formula & system & theory & coherence fraction κ$_C$/(κ$_P$ + κ$_C$) at room temperature from r2SCAN BTE calculations with one element's mass modified [%] & four-phonon scattering fraction for heat-carrying modes at room temperature from the Boltzmann transport equation with r2SCAN and an altered atomic mass for one element [%] & κ-weighted median phonon MFP at room temperature with mass substitution on one element (Boltzmann transport, r2SCAN meta-GGA) [nm] & r2SCAN phonon thermal conductivity in the a direction at room temperature from Boltzmann transport theory with one element's mass artificially altered [W m⁻¹ K⁻¹] & b-direction κ$_{ph}$ at room temperature from the Peierls–Boltzmann equation at the r²SCAN level, with one element assigned a different atomic mass [W m⁻¹ K⁻¹] & c-axis lattice thermal conductivity at room temperature from the Boltzmann transport equation in r2SCAN with the atomic mass of one element altered [W m⁻¹ K⁻¹] \\
\hline
2H-SnS$_2$ & temperature: 300, mass of: S, mass: 79.0 & Boltzmann equation in r2SCAN+rVV10, with S's mass set to 79 & 0.82 & 4.5 & 33.9 & 13.33 & 13.33 & 1.74 \\